Relaxed structures from a DFT study of Sn on In's site at the P core of the 90° Shockley partial in InP (F-43m)

They can include metastable forms and reference structures, such as a clean host or a free molecule. Learned potentials proposed many of the starting structures, and made any amorphous part.

The defect in the dipole's cell (In287P288Sn, charge +1), relaxed in r2SCAN:
576
Lattice="20.4103 -20.5032 0.021 22.9027 20.5032 -0.0398 0 0 16.707" pbc="T T T"
P 11.417 -10.668 0.024
P 21.137 -7.262 0.002
P 28.297 -7.268 0
In 8.952 -6.364 0.016
In 23.546 -6.4 -0.001
In 30.696 -6.447 0.019
P 30.769 -3.87 -0.002
P 37.695 -3.929 0
P 8.853 -3.811 0.015
P 23.698 -3.837 -0.004
In 3.965 -2.977 0.006
In 18.931 -2.986 -0.003
P 19.369 -0.452 -0.009
In 1.109 0.427 0.003
In 8.184 0.406 0.035
P 36.88 2.936 -0.014
P 22.07 2.99 -0.011
In 17.375 3.899 -0.006
In 24.481 3.87 -0.015
P 17.441 6.443 0.003
P 24.597 6.423 -0.007
P 31.884 6.359 0.045
In 19.83 7.282 -0.006
In 27.013 7.273 -0.001
In 34.308 7.256 -0.009
P 12.647 9.788 -0.016
P 19.841 9.833 0.002
P 27.052 9.83 -0.006
In 15.042 10.615 0.028
In 22.236 10.694 -0.01
In 29.471 10.688 0.008
P 29.441 13.249 -0.014
P 22.183 13.252 -0.016
In 17.394 14.022 -0.003
In 24.588 14.107 -0.021
In 19.644 17.492 -0.03
P 3.531 -0.441 0.066
In 31.84 3.786 0.085
P 15.01 13.167 0.08
In 14.546 0.593 0.195
In 33.171 -3.13 0.281
P 33.937 -0.626 0.901
In 12.055 0.594 1.462
P 35.992 -0.618 1.774
P 12.755 -3.718 1.928
In 12.674 -6.295 2.03
P 30.056 -0.473 1.997
In 25.389 0.451 1.99
In 40.853 0.451 2.039
P 11.424 3.038 2.012
In 6.754 3.894 2.031
In 13.785 3.94 2.046
In 9.063 7.276 2.029
In 23.228 17.511 2.05
P 22.841 20.057 2.047
P 17.624 -17.506 2.091
In 20.039 -16.646 2.095
P 19.912 -14.093 2.093
P 27.08 -14.061 2.066
In 15.031 -13.268 2.099
In 22.321 -13.24 2.091
P 15.033 -10.69 2.094
P 22.286 -10.683 2.088
P 29.446 -10.682 2.076
In 31.856 -9.909 2.086
In 10.215 -9.759 2.117
In 17.463 -9.825 2.095
In 24.685 -9.822 2.088
P 31.844 -7.366 2.089
P 17.517 -7.259 2.099
P 24.722 -7.263 2.086
P 10.232 -7.176 2.103
In 19.944 -6.405 2.092
In 27.12 -6.424 2.084
P 27.231 -3.856 2.076
P 5.222 -3.815 2.107
P 20.101 -3.844 2.096
In 29.633 -3.064 2.094
In 36.526 -3.14 2.103
In 22.523 -2.968 2.079
In 7.647 -2.913 2.141
In 15.281 -2.927 2.058
P 15.908 -0.441 2.116
P 22.955 -0.427 2.058
In 4.782 0.431 2.131
In 18.28 0.425 2.106
P 4.389 2.976 2.071
P 18.506 2.982 2.082
P 25.703 2.996 2.062
In 35.582 3.718 2.079
In 28.146 3.836 2.072
In 20.895 3.855 2.082
P 35.497 6.309 2.071
P 21.003 6.412 2.085
P 28.239 6.397 2.082
P 13.839 6.475 2.08
In 30.67 7.245 2.134
In 16.244 7.26 2.092
In 23.401 7.283 2.084
P 16.244 9.807 2.114
P 23.436 9.841 2.082
P 30.706 9.822 2.097
In 18.635 10.659 2.093
In 25.845 10.702 2.081
P 18.586 13.214 2.094
P 25.812 13.262 2.072
In 20.973 14.084 2.076
In 28.229 14.13 2.077
P 20.839 16.641 2.059
In 34.231 -6.569 2.216
P 7.236 -0.376 2.252
P 33.006 2.868 2.259
P 34.184 -4.022 2.388
Sn 32.354 0.399 2.626
P 12.32 -0.418 3.854
In 37.119 0.436 4.024
In 11.646 -2.883 4.088
P 26.457 -0.439 4.127
P 39.577 -0.441 4.06
In 28.827 0.445 4.057
P 14.922 2.972 4.119
P 7.874 3.104 4.141
In 39.301 3.846 4.134
In 10.265 3.937 4.111
P 10.255 6.48 4.119
P 24.437 16.649 4.143
In 19.644 17.52 4.136
P 21.226 -17.519 4.182
In 23.629 -16.66 4.184
P 16.276 -14.102 4.182
P 23.505 -14.106 4.179
In 25.901 -13.253 4.172
In 18.701 -13.244 4.179
P 11.42 -10.68 4.195
P 18.677 -10.685 4.178
P 25.852 -10.699 4.174
In 28.249 -9.877 4.169
In 13.835 -9.765 4.173
In 21.092 -9.831 4.176
P 21.141 -7.272 4.174
P 28.247 -7.331 4.173
P 13.861 -7.183 4.151
In 30.66 -6.611 4.185
In 16.312 -6.364 4.183
In 23.544 -6.404 4.172
In 9.031 -6.234 4.194
P 30.651 -4.077 4.165
P 37.705 -3.905 4.206
P 16.434 -3.801 4.189
P 23.689 -3.846 4.166
P 9.067 -3.629 4.199
In 3.94 -2.989 4.185
In 18.9 -2.964 4.177
In 26.09 -2.989 4.164
P 3.537 -0.447 4.175
P 19.366 -0.433 4.233
In 1.135 0.435 4.152
In 14.717 0.4 4.193
In 21.793 0.438 4.176
P 22.085 2.989 4.164
P 29.342 2.956 4.188
P 36.855 2.972 4.159
In 17.309 3.83 4.162
In 24.496 3.863 4.155
P 31.879 6.346 4.241
P 17.407 6.389 4.179
P 24.613 6.423 4.164
In 19.8 7.249 4.172
In 34.31 7.24 4.169
In 12.652 7.285 4.168
In 27.028 7.289 4.167
P 12.64 9.827 4.173
P 19.827 9.806 4.177
P 27.079 9.854 4.165
In 15.05 10.607 4.211
In 22.221 10.677 4.171
In 29.501 10.737 4.176
P 22.175 13.235 4.164
P 29.51 13.316 4.159
In 17.396 14.039 4.188
In 24.577 14.095 4.158
P 15.028 13.151 4.266
In 8.359 0.586 4.381
In 31.823 3.775 4.359
In 32.95 -3.174 4.46
P 32.28 -0.653 5.105
In 10.845 0.587 5.652
P 30.213 -0.627 5.94
P 36.131 -0.506 6.145
In 29.592 -3.128 6.233
In 40.827 0.435 6.155
In 25.36 0.464 6.245
P 11.43 3.037 6.175
In 20.886 3.841 6.249
In 13.82 3.855 6.222
P 13.834 6.413 6.238
In 9.065 7.272 6.22
P 25.802 13.245 6.244
In 20.973 14.092 6.25
In 28.218 14.107 6.241
P 20.835 16.652 6.229
In 23.225 17.522 6.229
P 22.851 20.073 6.196
P 17.6 -17.518 6.266
In 20.022 -16.659 6.269
P 19.901 -14.103 6.271
P 27.08 -14.067 6.274
In 22.312 -13.251 6.269
In 15.076 -13.216 6.271
P 15.053 -10.653 6.257
P 22.277 -10.691 6.267
P 29.448 -10.681 6.26
In 31.852 -9.884 6.288
In 10.218 -9.763 6.282
In 17.482 -9.811 6.265
In 24.676 -9.831 6.259
P 17.531 -7.253 6.256
P 24.708 -7.274 6.262
P 31.843 -7.339 6.299
P 10.232 -7.179 6.279
In 27.109 -6.452 6.265
In 19.954 -6.403 6.261
In 12.673 -6.297 6.264
P 27.199 -3.893 6.26
P 5.202 -3.844 6.264
P 20.108 -3.848 6.254
P 12.743 -3.715 6.269
In 36.515 -3.056 6.28
In 22.528 -2.976 6.257
In 7.614 -2.92 6.265
In 15.25 -2.911 6.3
P 6.991 -0.433 6.316
P 22.96 -0.438 6.259
In 4.623 0.424 6.298
In 18.122 0.431 6.307
P 4.38 2.982 6.258
P 18.483 2.977 6.255
P 25.684 3.007 6.254
In 6.755 3.885 6.257
In 28.112 3.869 6.253
In 35.642 3.857 6.285
P 20.998 6.402 6.258
P 28.23 6.422 6.262
P 35.558 6.411 6.258
In 16.228 7.241 6.27
In 23.399 7.27 6.252
In 30.662 7.269 6.308
P 16.241 9.793 6.297
P 23.433 9.829 6.256
P 30.703 9.839 6.269
In 18.634 10.645 6.265
In 25.843 10.686 6.253
P 18.593 13.199 6.266
In 34.234 -6.535 6.367
P 15.662 -0.375 6.416
P 33.216 2.948 6.434
P 34.192 -3.981 6.485
In 33.873 0.491 6.824
P 10.574 -0.436 8.029
In 37.366 0.405 8.182
In 29.118 0.454 8.203
In 25.893 -13.204 8.346
P 25.87 -10.654 8.349
In 28.274 -9.825 8.345
P 13.896 -7.227 8.328
In 16.336 -6.393 8.35
P 16.487 -3.841 8.345
P 23.697 -3.838 8.347
In 18.931 -2.985 8.349
In 26.102 -2.962 8.341
In 11.272 -2.902 8.26
P 19.368 -0.452 8.343
P 39.746 -0.455 8.285
P 26.646 -0.433 8.256
In 21.769 0.442 8.327
P 36.876 2.937 8.349
P 7.931 2.981 8.323
P 22.07 2.99 8.342
P 29.389 2.988 8.311
P 15.001 3.106 8.334
In 10.292 3.891 8.275
In 17.375 3.899 8.348
In 24.481 3.869 8.341
In 39.294 3.857 8.327
P 10.252 6.44 8.301
P 24.598 6.423 8.347
In 12.654 7.244 8.325
In 19.83 7.282 8.349
P 12.647 9.789 8.338
P 27.053 9.831 8.348
In 22.236 10.694 8.345
P 29.442 13.248 8.339
P 22.183 13.251 8.34
In 24.588 14.107 8.333
P 24.454 16.662 8.317
In 19.642 17.492 8.325
P 21.216 -17.522 8.359
In 23.615 -16.659 8.362
P 16.28 -14.089 8.363
P 23.509 -14.099 8.357
In 18.703 -13.235 8.361
P 11.418 -10.663 8.377
P 18.675 -10.675 8.358
In 13.845 -9.795 8.353
In 21.091 -9.823 8.356
P 21.138 -7.262 8.355
P 28.3 -7.268 8.354
In 8.952 -6.364 8.37
In 23.546 -6.4 8.353
In 30.698 -6.438 8.375
P 30.78 -3.866 8.359
P 37.695 -3.932 8.356
P 8.853 -3.81 8.368
In 3.965 -2.978 8.361
P 3.53 -0.441 8.421
In 1.108 0.427 8.36
In 8.184 0.406 8.389
P 17.441 6.443 8.357
P 31.884 6.365 8.393
In 27.015 7.273 8.354
In 34.308 7.261 8.351
P 19.841 9.833 8.357
In 15.04 10.622 8.383
In 29.472 10.688 8.36
P 15.005 13.175 8.439
In 17.393 14.021 8.35
In 14.547 0.592 8.549
In 31.862 3.791 8.474
In 33.178 -3.089 8.642
P 33.927 -0.616 9.247
In 12.056 0.594 9.816
P 35.996 -0.628 10.099
P 12.756 -3.717 10.281
In 25.386 0.449 10.343
P 17.621 -17.506 10.445
In 20.036 -16.647 10.449
P 19.911 -14.094 10.447
P 27.08 -14.061 10.419
In 22.319 -13.242 10.444
P 15.037 -10.684 10.447
P 22.284 -10.685 10.441
P 29.446 -10.682 10.429
In 31.856 -9.906 10.44
In 17.466 -9.821 10.448
In 24.683 -9.824 10.441
P 31.843 -7.364 10.444
P 24.718 -7.268 10.439
In 19.944 -6.404 10.445
In 27.116 -6.427 10.437
In 12.675 -6.293 10.383
P 27.224 -3.866 10.428
P 20.101 -3.843 10.449
In 22.523 -2.968 10.431
In 29.616 -3.043 10.443
In 15.283 -2.926 10.412
P 30.052 -0.5 10.354
P 22.951 -0.427 10.409
In 40.845 0.449 10.399
P 4.389 2.976 10.425
P 11.424 3.038 10.366
P 18.506 2.982 10.435
P 25.707 2.994 10.415
In 35.548 3.73 10.435
In 28.154 3.835 10.427
In 6.754 3.894 10.385
In 13.786 3.94 10.399
In 20.896 3.854 10.436
P 35.509 6.322 10.424
P 21.005 6.411 10.439
P 28.242 6.398 10.435
P 13.839 6.475 10.434
In 9.063 7.277 10.382
In 16.243 7.261 10.445
In 23.402 7.282 10.438
P 23.437 9.841 10.436
P 30.707 9.826 10.45
In 18.634 10.66 10.447
In 25.846 10.702 10.435
P 18.585 13.214 10.449
P 25.812 13.262 10.426
In 20.971 14.085 10.43
In 28.229 14.129 10.431
P 20.837 16.642 10.414
In 23.225 17.511 10.405
P 22.836 20.057 10.403
In 15.033 -13.26 10.453
In 10.216 -9.756 10.47
P 17.518 -7.256 10.452
P 10.233 -7.173 10.456
P 5.223 -3.815 10.461
In 36.514 -3.141 10.455
In 7.647 -2.913 10.495
P 15.91 -0.44 10.47
In 4.782 0.43 10.486
In 18.282 0.425 10.46
In 30.674 7.249 10.485
P 16.244 9.809 10.467
In 34.223 -6.547 10.573
P 7.235 -0.376 10.607
P 33.035 2.888 10.604
P 34.167 -4.005 10.757
In 32.349 0.425 10.993
P 12.322 -0.418 12.208
In 11.647 -2.883 12.441
P 39.554 -0.439 12.416
In 28.824 0.434 12.38
In 37.079 0.429 12.353
P 21.225 -17.519 12.535
In 23.628 -16.661 12.537
P 16.276 -14.103 12.534
P 23.504 -14.107 12.533
In 25.9 -13.254 12.525
In 18.699 -13.245 12.533
P 11.422 -10.675 12.549
P 18.676 -10.687 12.531
P 25.851 -10.701 12.527
In 28.248 -9.878 12.522
In 13.837 -9.762 12.526
In 21.09 -9.832 12.529
P 21.139 -7.273 12.528
P 28.246 -7.333 12.526
P 13.863 -7.18 12.505
In 30.656 -6.601 12.537
In 16.314 -6.362 12.536
In 23.542 -6.405 12.524
In 9.032 -6.233 12.548
P 30.641 -4.073 12.513
P 16.435 -3.8 12.543
P 23.684 -3.848 12.519
In 3.939 -2.989 12.539
In 18.902 -2.964 12.531
In 26.085 -2.987 12.511
P 3.534 -0.447 12.529
P 26.447 -0.44 12.481
In 1.131 0.433 12.508
In 14.718 0.4 12.547
In 21.797 0.437 12.531
P 14.922 2.972 12.472
P 22.086 2.988 12.518
P 29.354 2.951 12.534
P 36.847 2.971 12.505
P 7.874 3.104 12.495
In 17.31 3.829 12.515
In 39.291 3.842 12.486
In 10.265 3.937 12.464
In 24.499 3.86 12.507
P 17.408 6.389 12.532
P 24.616 6.421 12.518
P 10.255 6.48 12.472
In 19.801 7.249 12.525
In 34.311 7.245 12.516
In 12.651 7.285 12.521
In 27.031 7.289 12.518
P 12.639 9.827 12.526
P 19.827 9.806 12.53
P 27.08 9.854 12.518
In 22.222 10.678 12.524
In 29.502 10.736 12.53
P 22.174 13.235 12.517
P 29.511 13.316 12.513
In 17.393 14.041 12.542
In 24.577 14.095 12.512
P 24.437 16.649 12.497
In 19.638 17.525 12.489
P 37.701 -3.903 12.557
P 9.067 -3.629 12.553
P 19.369 -0.434 12.588
P 31.88 6.358 12.597
In 15.048 10.61 12.563
P 15.025 13.153 12.615
In 8.36 0.586 12.734
In 31.841 3.785 12.675
In 32.926 -3.132 12.832
P 32.249 -0.64 13.468
In 10.845 0.587 14.005
P 30.172 -0.636 14.287
P 36.115 -0.504 14.509
In 40.813 0.432 14.507
P 11.43 3.037 14.528
P 17.599 -17.518 14.616
In 20.021 -16.661 14.621
P 19.9 -14.104 14.624
P 27.08 -14.067 14.628
In 22.311 -13.252 14.622
In 15.077 -13.216 14.621
P 15.054 -10.653 14.61
P 22.275 -10.693 14.621
P 29.447 -10.682 14.613
In 31.851 -9.884 14.64
In 10.219 -9.763 14.636
In 17.482 -9.811 14.617
In 24.673 -9.833 14.612
P 17.531 -7.253 14.61
P 24.703 -7.278 14.616
P 31.843 -7.339 14.65
P 10.233 -7.178 14.633
In 27.104 -6.457 14.615
In 19.954 -6.403 14.615
In 12.674 -6.297 14.618
P 27.185 -3.9 14.611
P 5.202 -3.844 14.617
P 20.108 -3.848 14.609
P 12.744 -3.715 14.623
In 29.573 -3.13 14.578
In 36.51 -3.056 14.631
In 22.529 -2.976 14.611
In 7.614 -2.92 14.618
P 22.963 -0.438 14.618
In 25.365 0.462 14.6
P 4.38 2.982 14.611
P 18.483 2.977 14.608
P 25.687 3.006 14.607
In 20.886 3.841 14.602
In 6.755 3.885 14.611
In 13.82 3.855 14.575
In 28.116 3.868 14.586
In 35.643 3.857 14.629
P 13.834 6.412 14.591
P 20.999 6.401 14.611
P 28.231 6.422 14.615
P 35.558 6.411 14.607
In 16.228 7.241 14.622
In 9.064 7.272 14.574
In 23.4 7.269 14.604
P 16.242 9.791 14.647
P 23.433 9.828 14.609
P 30.703 9.841 14.626
In 18.633 10.646 14.618
In 25.843 10.686 14.606
P 18.593 13.2 14.619
P 25.803 13.244 14.597
In 20.973 14.093 14.602
In 28.218 14.107 14.595
P 20.833 16.653 14.579
In 23.223 17.524 14.581
P 22.842 20.073 14.55
In 34.234 -6.538 14.718
In 15.251 -2.911 14.654
P 6.991 -0.433 14.668
In 4.623 0.424 14.651
In 18.124 0.431 14.661
In 30.661 7.27 14.66
P 34.191 -3.986 14.831
P 15.664 -0.376 14.77
P 33.218 2.953 14.78
In 33.837 0.485 15.136
P 10.574 -0.436 16.382
In 37.354 0.405 16.539
In 29.13 0.456 16.499
In 11.272 -2.903 16.614
P 39.736 -0.455 16.642
P 26.659 -0.433 16.619
In 10.292 3.891 16.628
P 21.216 -17.522 16.711
In 23.615 -16.659 16.715
P 16.278 -14.09 16.715
P 23.508 -14.099 16.71
In 18.703 -13.236 16.715
In 25.893 -13.205 16.7
P 18.674 -10.676 16.712
P 25.87 -10.654 16.703
In 13.844 -9.797 16.706
In 21.09 -9.823 16.709
In 28.273 -9.827 16.699
P 13.895 -7.23 16.682
In 16.336 -6.395 16.704
P 16.487 -3.842 16.699
In 26.102 -2.962 16.692
In 21.77 0.442 16.683
P 7.931 2.981 16.677
P 29.376 2.988 16.661
P 15.001 3.106 16.688
In 39.302 3.857 16.679
P 10.252 6.439 16.654
In 12.654 7.243 16.678
P 24.454 16.662 16.669
